At the SCAN+rVV10 level, CdInLa2 (#123) shows a formation energy of -0.56 eV/atom.